Calculated properties

formula	symmetry	theory	result
SnMg2SiAs4	I-4	PBEsol	harmonic mean of the directional hole effective masses 0.238 m0; G_Hill 24.11 GPa; Hill-averaged Young's modulus 63.29 GPa; C11 82.00 GPa; C12 43.37 GPa
CdZn2Mg2S2Te3	Cm	r2SCAN	harmonic mean of the directional hole effective masses 0.474 m0; maximum zone-centre phonon frequency ω_max of the modelled cell 345.0 1/cm; excess enthalpy over a mechanical mixture of Imm2 Mg2Cd3S2Te3 and Imm2 Mg2Zn3S2Te3 -1.003 meV/atom